With r²SCAN, we obtain for Tl2Be3S4 (Ibam) a formation energy of -0.89 eV per atom.